First-principles data

HSE06 gives a pair made of a zirconium dopant on a hafnium site and a magnesium dopant on a hafnium site (ZrHf–MgHf) in ferroelectric orthorhombic HfO2 (remark: shallow levels aren't counted) a lower limit of the stable charge-state range of -2 e.